DFT results

* the sublimation 1/4 W4Cl16S4(s) → WCl4S(g), molecular crystal, space group P21/c, 2 formula units per primitive cell: rev-vdW-DF2 (remark: this method missed its lab check on differences between like compounds; probably too high, as the crystal has no thermal expansion or disorder) subl. entropy (298 K, 1 bar) 187 J/(mol K)